1. added B atom in a-Zr41Si11N48, largest-void insertion with ionic relaxation, mean of the per-site values: PBEsol on r²SCAN geometries (remark: the same calculation in r2SCAN missed its lab check; a learned potential made the glass; single hops understate the barrier to diffusion) smallest single-jump activation barrier 1.13 eV, E_sol at the TS of the minimum-barrier hop (vs. bulk B) 1.46 eV
2. 4H-SiC [#186], gold substituting for silicon (AuSi), 4H polytype, charge 0, spin 3/2, on the hexagonal site of Si, about C3v symmetry, nucleus: Si with 4 C at 1.86 to 1.88 Å, 3.11 Å from the atom with the most spin, mean of 3 alike: DD-PBE0 on HSE06 geometries (remark: the isotropic part lacks core polarization) Fermi-contact hyperfine coupling a for silicon-29 2.46 MHz, axial component b of the ²⁹Si hyperfine tensor (A∥ = a + 2b) -0.29 MHz
3. 2H-stacked WS2 (P63/mmc) in which carbon substitutes for 2.08% of the sulfur atoms (impurity density 7.7×10²⁰ cm⁻³), layered bulk crystal, periodic neutral dopants, pristine r2SCAN+rVV10 cell, no SOC: TASK on r²SCAN+rVV10 geometries (remark: not checked against measurements) doping-induced shift of the lowest level of the split conduction band edge 0.030 eV, spectral weight of the lowest sublevel of the split CBM 58 %, change in energy on doping of the second-lowest level arising from the conduction band edge splitting 0.092 eV, Bloch spectral weight of the next-to-lowest level of the split CB edge 23 %, doping-induced shift of the third-lowest sublevel of the split conduction band edge 0.276 eV, spectral weight of the third-lowest level into which the conduction band edge splits 10 %
4. pre-reaction complex of the gas-phase protolysis Ru(NH2)F4 + NH3 → Ru(NH2)2F3 + HF, spin multiplicity 2: ωB97X-D3(BJ) H-F bond distance (bond that forms during the reaction) 2.45 Å, Mayer bond order (MBO) of the H–F bond created during the reaction 0.00